{"formula": "clean, dimerized Si₀.₅Ge₀.₅(100) with p(2x2) dimer buckling", "case": "Cl atom (in ClH2Si; bonded to Si) of reacted SiH2Cl2 (split into ClH2Si (on Ge) and Cl (on Si)), coverage 0.82 per nm²", "xc": "HSE06 ΔSCF on r2SCAN+rVV10 geometries", "remark": "its lab check passed, but had no case like this; one random arrangement of the alloy; other products may be lower", "E_B(Cl 2p3/2) (adsorbate-free surface E_vac = 0, calibrated to one experimental line) [eV]": 204.53}
{"formula": "aqueous-phase Si–O bond scission in the SiO₂ cluster model Si(OSiH₃)₂(OH)-OH by HF in the presence of HCl", "case": "3 further explicit waters, etchant at 1 mol/L, its parts already together, associative path", "xc": "ωB97M-V/C-PCM//B3LYP-D4", "remark": "this method missed its lab check", "ΔG_RC relative to isolated reactants (T = 25 °C) [kJ/mol]": 20.3, "first transition-state Gibbs energy referenced to infinitely separated reactants (silicon–fluorine bond formation and 3 hydrogen transfers, 25 °C) [kJ/mol]": 61.1, "free energy ΔG of the reaction intermediate referenced to infinitely separated reactants (adduct, 25 °C) [kJ/mol]": 17.6, "ΔG‡(TS2) with respect to the separated reactants for Si–O bond scission at 25 °C [kJ/mol]": 24.7, "Gibbs energy ΔG of the post-reactive complex relative to the reactants at infinite separation (25 °C) [kJ/mol]": -0.1}
{"formula": "m-ZrO₂", "case": "N(O)–Fᵢ, charge -1, spin 1/2, on the O site with 3 Zr at a mean 2.09 Å, about C1 symmetry, nucleus: Zr with 6 O at 2.05 to 2.32 Å and 1 N at 2.18 Å, 2.18 Å from the atom with the most spin", "xc": "DD-PBE0 on HSE06 geometries", "remark": "this charge is never the stable one; the isotropic part lacks core polarization", "⁹¹Zr anisotropic hyperfine coupling constant b (A∥ = a + 2b) [MHz]": 0.44}
{"formula": "bare InSb(110)", "case": "reaction H2S(g) → SH* + H* (dissociative adsorption; SH goes to the In atom and H to the Sb atom) at two bonded surface atoms (bare In and bare Sb), 1.80 nm² cell", "xc": "rev-vdW-DF2//r2SCAN+rVV10", "remark": "r2SCAN+rVV10 missed its lab check on barriers", "E_a from the adsorbed state [eV]": 0.99, "ΔE_TS with reactants at infinite separation as reference [eV]": 0.38, "backward reaction barrier [eV]": 0.59}
{"formula": "cubic Y₂O₃", "case": "Fe(Y), on the Y site with 6 O neighbours at a mean 2.28 Å, net spin 4 μB at charge -1 and 3 μB at charge -2, in a metastable form at charge -1", "xc": "HSE06", "configuration coordinate displacement ΔQ for the -1/-2 transition [amu^½ Å]": 3.57, "maximum ionic displacement between the -1 and -2 charge states [Å]": 0.38}
{"formula": "the reaction SiHCl3* → SiHCl2* + Cl* on Si-terminated IrSi(011) (axes b < a < c) precovered with 2.5 CH2CHCH2 per nm²", "case": "1.57 nm² cell", "xc": "rev-vdW-DF2", "remark": "not checked against measurements", "reaction energy E_rxn, non-interacting separate adsorbates [eV]": -0.98}
{"formula": "[NiF(H₂O)₅]²⁺ dissolved in water", "case": "octahedral, doublet", "xc": "B3LYP-D4/C-PCM with no outer waters", "internuclear distance between the most positively charged H and the O bonded to it [Å]": 0.978, "vibrational zero-point energy [kJ/mol]": 341.7, "coordination number of the Ni center": 6}
{"formula": "CO adsorbed on Si(111), with one F on each top Si atom", "case": "coverage 0.87 per nm², intact", "xc": "r2SCAN+rVV10", "remark": "an idealized termination", "surface deformation energy [eV]": 0.00, "deformation energy of the adsorbate [eV]": 0.00, "ΔE_int of the deformed adsorbate and slab [eV]": -0.09, "nonlocal correlation contribution to the adsorption energy (dispersion) [eV]": -0.06, "change in zero-point vibrational energy on adsorption [eV]": 0.01, "top harmonic vibrational wavenumber of the adsorbate [cm^-1]": 2192}
{"formula": "the gas-phase abstraction Cu(acac)2 + Cl → Cu(CH3C(O)CHC(CH2)O)(acac) + HCl", "case": "acac: acetylacetonate", "xc": "ωB97X-D3(BJ)", "net atomic charge of Cu in the first product by Hirshfeld partitioning [e]": 0.65, "Cl-H bond length in the second product (bond formed by the reaction) [Å]": 1.28, "Mayer bond order of the new Cl-H bond in the second product": 0.99, "Cl Hirshfeld charge (product 2) [e]": -0.13}
{"formula": "amorphous InGaZnO_x (In/Ga/Zn molar ratio 1/2/1)", "case": "Ga atom (bonded to 5 O at 1.86 to 2.04 Å), defect-free, quenched sample 8", "xc": "LAK on r2SCAN geometries", "remark": "such values missed their lab check; a learned potential made the glass", "⁷¹Ga quadrupolar coupling constant C_Q [MHz]": 9.4}
{"formula": "m-phase HfO₂(001) on an amorphous SiO₂ layer", "case": "O atom (bonded to 2 Si at 1.61 Å with an angle of 158°; 2.6 Å from the defect's centre; 2.7 Å into the amorphous SiO2 from the interface) at interstitial H (charge -1; 3.1 Å into the amorphous SiO2 from the interface) in a stack", "xc": "HSE06 ΔSCF", "remark": "atoms' shifts narrowly missed their lab check; one small model of the interface", "O 1s core-level shift relative to the same atom in the defect-free structure [eV]": -0.25}
{"formula": "4H-SiC", "case": "Sc(Si)–Oᵢ, 4H polytype, charge 0, spin 1/2, on the quasi-cubic site of Si, about Cs symmetry, nucleus: C with 4 Si at 1.88 to 1.89 Å, 2.87 Å from the atom with the most spin, mean of 2 alike", "xc": "PBEsol on HSE06 geometries", "isotropic ¹³C hyperfine coupling constant [MHz]": 17.6, "dipolar part of the ¹³C hyperfine interaction, (A∥ − A_iso)/2 [MHz]": 4.97, "integrated spin magnetization in the atom's Voronoi volume [electrons]": 0.047}